With r2SCAN, we obtain for a (110) slab of Ba$_{2}$Sn in Fm$\bar{3}$m, cubic a surface energy of 0.44 J/m2.

With r²SCAN+rVV10, we obtain for a (10$\bar{1}$1) slab of Bi$_{4}$CuSnIr$_{7}$Se$_{11}$ in R3, rhombohedral (remark: may be polar) a surface energy of 1.32 J/m2.

Calculations on the (40-1) surface of monoclinic Gd2O3 in C2/m with r2SCAN yield a surface energy of 1.09 J/m2.

Calculations on a (10$\bar{1}$0) slab of TaMoAs$_{2}$ in P$\bar{6}$m2, hexagonal with r2SCAN yield a surface energy of 1.91 J/m2.